HCOOH* → HCO* + OH* step on acac-precovered Mo(321) (1.8 acac nm⁻²), 1.67 nm² cell, acac: acetylacetonate; optB88-vdW//rev-vdW-DF2 (remark: the same calculation in rev-vdW-DF2 missed its lab check on clean surfaces' barriers; the layer has a lower arrangement that the search missed; any barrier to entering the layer is left out); apparent activation energy relative to the gas-phase reactant -1.51 eV
(CH3)3CNH2(ads) → CH3C(CH2)(CH3)NH2(ads) + H(ads) on Ru(0001) with 1.3 nm⁻² of preadsorbed hexafluoroacetylacetonate, 1.59 nm² cell, hfac: hexafluoroacetylacetonate; RPBE//rev-vdW-DF2 (remark: any barrier to entering the layer is left out); apparent activation energy relative to the gas-phase reactant 0.22 eV